Computed values

1. ordered WS1.5Se0.5, 2D form, +3% uniaxial strain along the shortest lattice vector: GGA-PBE (remark: doubtful) electron affinity 3.57 eV
2. As1 Bi1 Ga1 In1 (space group R3m, no. 160), lattice parameters set to GaInAsSb values: PET-MAD-S 1.6 (machine-learned potential) (remark: without LO-TO splitting) highest zone-center phonon frequency 250 cm⁻¹
3. Mn2 Ni1 S2 Se1 (space group P3m1, no. 156), biaxially strained by -2% in the (11-20) plane: GGA-PBEsol density of states within about 0.2 eV of the Fermi level 0.569 states/eV per atom, spin polarisation near the Fermi level 19.41 %, largest spin moment on one atom 3.633 μB, energy relative to the unstrained cell 6.351 meV/atom, mean in-plane stress, positive in tension -3.159 GPa
4. ordered Sn0.5Si0.5O2 (space group I-4m2, no. 119): r²SCAN (remark: doubtful: it includes the strain energy of another functional's geometry) formation energy -2.20 eV per atom